Task: estimate the r2SCAN meta-GGA result for a neutral S antisite on the Rh site in rhodium bismuth sulfide (RhBiS2) (R-3m) (calculated in a cell of 28 atoms).
Answer: average nearest-neighbor outward relaxation at the defect site 0.050 angstrom and maximum atomic displacement in the host lattice 0.071 angstrom

Q: What does r2SCAN meta-GGA give for a neutral Lu antisite on the Ba site (site 2 of 2) in barium lutetium indium selenide (Ba2LuInSe5) (P21) (calculated in a cell of 36 atoms)?
A: The average nearest-neighbor outward relaxation at the defect site is -0.223 angstrom and the maximum atomic displacement in the host lattice is 0.354 angstrom.

Task: estimate the r2SCAN meta-GGA result for a neutral Zr antisite on the Pd site in Zr-Pd-Ag compound ZrPdAg (P63/mmc) (calculated in a cell of 36 atoms) (remark: doubtful: the cell's symmetry or starting geometry may have kept it from a lower structure).
Answer: average nearest-neighbor outward relaxation at the defect site 0.057 angstrom and maximum atomic displacement in the host lattice 0.205 angstrom

Task: estimate the r2SCAN meta-GGA result for the neutral Ge vacancy (site 6 of 6) in SnGe6STe6 (Cm) (calculated in a cell of 42 atoms).
Answer: average nearest-neighbor outward relaxation at the defect site 0.147 angstrom and maximum atomic displacement in the host lattice 0.451 angstrom

Q: What does r2SCAN meta-GGA give for a neutral Ag-on-Se antisite in SrScAgSeTe2 (Cmcm) (36-atom cell)?
A: The average nearest-neighbor outward relaxation at the defect site is -0.005 angstrom and the maximum atomic displacement in the host lattice is 0.713 angstrom.

Task: estimate the r²SCAN+rVV10 result for the neutral Mo vacancy (8-fold site) in WMoSTe3 (Pm) (calculated in a cell of 24 atoms).
Answer: average nearest-neighbor outward relaxation at the defect site 0.046 angstrom and maximum atomic displacement in the host lattice 0.535 angstrom

Task: estimate the r2SCAN meta-GGA result for a neutral Sb vacancy (site 3 of 8) in In7AlSb8 (P1) (32-atom cell).
Answer: average nearest-neighbor outward relaxation at the defect site -0.298 angstrom and maximum atomic displacement in the host lattice 0.805 angstrom

Task: estimate the r2SCAN meta-GGA result for the neutral Sr vacancy in Sr-Zn-Ga-Al compound Sr2ZnGa3Al4 (P-4m2) (calculated in a cell of 40 atoms).
Answer: average nearest-neighbor outward relaxation at the defect site -0.036 angstrom and maximum atomic displacement in the host lattice 0.112 angstrom

Q: What does r2SCAN meta-GGA give for a neutral P antisite on the Ag site in calcium silver zinc phosphide (Ca2AgZn2P3) (P63/mmc) (calculated in a cell of 48 atoms)?
A: The average nearest-neighbor outward relaxation at the defect site is 0.027 angstrom and the maximum atomic displacement in the host lattice is 0.131 angstrom.

Q: What does r2SCAN meta-GGA give for a neutral Al antisite on the Zn site (site 2 of 4) in Mg-Zn-Al compound Mg3Zn8Al (Cm) (calculated in a cell of 36 atoms)?
A: The average nearest-neighbor outward relaxation at the defect site is 0.016 angstrom and the maximum atomic displacement in the host lattice is 0.018 angstrom.

Q: What does r2SCAN meta-GGA give for the neutral Al vacancy in Nb-Ni-Al compound NbNi2Al (P63/mmc) (calculated in a cell of 32 atoms)?
A: The average nearest-neighbor outward relaxation at the defect site is -0.041 angstrom and the maximum atomic displacement in the host lattice is 0.042 angstrom.

Q: What does r2SCAN meta-GGA give for a neutral As-on-Cu antisite in K4Cu2AsSb (Amm2) (32-atom cell)?
A: The average nearest-neighbor outward relaxation at the defect site is -0.034 angstrom and the maximum atomic displacement in the host lattice is 0.301 angstrom.

Q: What does r2SCAN meta-GGA give for a neutral Te vacancy (site 2 of 4) in Cd4ZnSTe4 (Cm) (30-atom cell)?
A: The average nearest-neighbor outward relaxation at the defect site is -0.399 angstrom and the maximum atomic displacement in the host lattice is 0.843 angstrom.

Task: estimate the r2SCAN meta-GGA result for a neutral F vacancy (site 2 of 3) in ZnInF5 (C2/c) (28-atom cell).
Answer: average nearest-neighbor outward relaxation at the defect site 0.235 angstrom and maximum atomic displacement in the host lattice 0.339 angstrom

Q: What does r2SCAN meta-GGA give for the neutral Zn vacancy (site 3 of 6) in magnesium zinc sulfide (MgZn6S7) (R3m) (calculated in a cell of 42 atoms)?
A: The average nearest-neighbor outward relaxation at the defect site is -0.012 angstrom and the maximum atomic displacement in the host lattice is 0.072 angstrom.

Q: What does r2SCAN meta-GGA give for the neutral As vacancy (next to 4 Al) in InAl3As3Sb (Pm) (calculated in a cell of 32 atoms)?
A: The average nearest-neighbor outward relaxation at the defect site is -0.123 angstrom and the maximum atomic displacement in the host lattice is 0.677 angstrom.